DFT results

1. Zr3GaN [Cmcm], +1% [001] uniaxial strain: PET-OMAD-S (machine-learned potential) strain energy Es 1.002 meV/atom, uniaxial tensile stress (negative in compression) 1.958 GPa
2. Nb4W2Mo3 [P-3m1], -0.5% (0001) biaxial strain: r²SCAN strain energy Es 0.890 meV/atom, average in-plane stress (σxx + σyy)/2 (tensile > 0) -1.532 GPa
3. MgCd3S2Se2 [R3m], +3% (0001) biaxial strain: PET-MAD-S 1.6 (machine-learned potential) strain energy Es 14.10 meV/atom, average in-plane stress (σxx + σyy)/2 (tensile > 0) 3.480 GPa
4. Ca2MgPt4Ge3 [P-4m2], -2% (110) biaxial strain: PET-OMat-S (machine-learned potential) strain energy Es 1.781 meV/atom, average in-plane stress (σxx + σyy)/2 (tensile > 0) -0.789 GPa
5. Pb5SnS3Te3 [P3m1], +1.2% [0001] uniaxial strain: PET-OMAD-S (machine-learned potential) strain energy Es 0.345 meV/atom, uniaxial tensile stress (negative in compression) 0.331 GPa
6. Fe3Pd3Mn2 [Pmmm], +1.6% (001) biaxial strain: PET-OMat-S (machine-learned potential) (remark: not the ground state) strain energy Es 4.547 meV/atom, average in-plane stress (σxx + σyy)/2 (tensile > 0) 3.090 GPa
7. spinel titanium disulfide, +1.12% shear, axes [001] and [110]: GGA-PBEsol strain energy Es 0.287 meV/atom, tangential stress 0.455 GPa
8. InGa5P2Sb4 [P3m1], +0.75% (0001) biaxial strain: PET-MAD-S 1.6+D3(BJ) (machine-learned potential) strain energy Es 1.105 meV/atom, average in-plane stress (σxx + σyy)/2 (tensile > 0) 0.880 GPa
9. aluminum tetraoxycarbide [Cmc21], +1.5% [001] uniaxial strain: r²SCAN strain energy Es 1.378 meV/atom, uniaxial tensile stress (negative in compression) 2.536 GPa
10. InGa6As7 [R3m], biaxially strained by -2.4% in the (0001) plane, cell otherwise fixed: GGA-PBEsol strain energy Es 15.25 meV/atom, average in-plane stress (σxx + σyy)/2 (tensile > 0) -4.438 GPa
11. TiAu4 [I4/m], -3% [110] uniaxial strain: SevenNet-0 (machine-learned potential) strain energy Es 1.669 meV/atom, uniaxial tensile stress (negative in compression) -1.085 GPa
12. In2Al5GaTe4S4 [Cm], +3.6% (100) biaxial strain: rVV10 strain energy Es 16.14 meV/atom, average in-plane stress (σxx + σyy)/2 (tensile > 0) 2.381 GPa
13. Y2ZrIr3 [P4/mmm], +2% (001) biaxial strain: PET-MAD-S 1.6 (machine-learned potential) strain energy Es 6.175 meV/atom, average in-plane stress (σxx + σyy)/2 (tensile > 0) 2.277 GPa
14. Sc2Ni9Ga [P4/mmm], +2.4% biaxial strain in the (001) plane: HSEsol (remark: doubtful) strain energy Es 8.162 meV/atom, average in-plane stress (σxx + σyy)/2 (tensile > 0) 4.332 GPa
15. W [Im-3m], -2.25% uniaxial strain along [111]: PET-OMat-S (machine-learned potential) strain energy Es 9.919 meV/atom, uniaxial tensile stress (negative in compression) -9.089 GPa
16. Hf2Sn3Se10 [C2/m], +1.5% (001) biaxial strain: r2SCAN+D3(BJ) strain energy Es 2.549 meV/atom, average in-plane stress (σxx + σyy)/2 (tensile > 0) 1.064 GPa
17. Na2SrSe2 [P-3m1], +2% (11-20) biaxial strain: MACE-MPA-0+D3(BJ) (machine-learned potential) strain energy Es 4.309 meV/atom, average in-plane stress (σxx + σyy)/2 (tensile > 0) 1.242 GPa
18. Bi2Sb4SeTe8 [P3m1], +6.75% shear, axes [1-100] and [11-20]: PET-OMat-S+D3(BJ) (machine-learned potential) strain energy Es 9.381 meV/atom, tangential stress 1.394 GPa
19. SrCu2Se4 [I41/a], +3.6% biaxial strain in the (001) plane, other dimensions held: GGA-PBEsol strain energy Es 15.32 meV/atom, average in-plane stress (σxx + σyy)/2 (tensile > 0) 2.737 GPa
20. Sc2Ti2Ir3 [R-3m], +3% axial strain along [1-100] at fixed cross-section: PET-MAD-S 1.6 (machine-learned potential) strain energy Es 11.54 meV/atom, uniaxial tensile stress (negative in compression) 6.710 GPa
21. WAlO4 [Cmmm], +1.5% biaxial strain in the (001) plane: MACE-MPA-0 (machine-learned potential) (remark: doubtful: it relaxed to a cell whose proportions differ from the given one's by over 8%) strain energy Es 5.156 meV/atom, average in-plane stress (σxx + σyy)/2 (tensile > 0) 5.064 GPa
22. Ba2Ga3Al4Ge [P-4m2], +4.5% (001) biaxial strain: r2SCAN+SOC (remark: doubtful) strain energy Es 28.50 meV/atom
23. Mg2Hg2SSe3 [R3m], +1.5% [1-100] uniaxial strain: r²SCAN strain energy Es 0.825 meV/atom, uniaxial tensile stress (negative in compression) 0.678 GPa
24. ScHfAu4 [C2/m], +1.5% shear, axes [001] and [010]: PET-OMat-S (machine-learned potential) strain energy Es 1.169 meV/atom, tangential stress 1.333 GPa